PBEsol gives interstitial boron diffusion in orthorhombic NiSi (space group Pnma, no. 62) (path: the lowest for long-range travel along one line) (remark: not checked against measurements) a barrier height for migration of 1.02 eV.